| formula | symmetry | theory | real relative permittivity (n² − k²) at 633 nm | imaginary part of the relative permittivity at 633 nm |
|---|---|---|---|---|
| Co3Al3Si | R-3m | r²SCAN | -3.5 | 12 |